Computed values

Calculations on the reaction In(CH3)3(g) → In(CH3)2* + CH3* (dissociative adsorption; In(CH3)2 goes to the P atom and CH3 to the Ga atom) at the two atoms of one dimer (bare Ga and bare P) on clean (2×4)-reconstructed (001) surface of GaP with mixed dimers (A = 2.36 nm² per surface cell) with r2SCAN+rVV10 yield a length of the new In-P bond in the product of 2.51 Å and a length of the new C-Ga bond in the product of 1.99 Å.